Calculated properties

* cubic scandium oxide, B atom occupying a Sc lattice site, substitutional on Wyckoff letter d (multiplicity 24), surrounded by 6 oxygen atoms averaging 2.12 Å away: DD-RSH-CAM nearest-neighbour B–O distance, charge state 0 1.40 Å, displacement of B from the lattice site in charge state 0 1.02 Å, nearest-neighbour B–O distance, charge state -2 1.38 Å, displacement of B from the lattice site in charge state -2 1.54 Å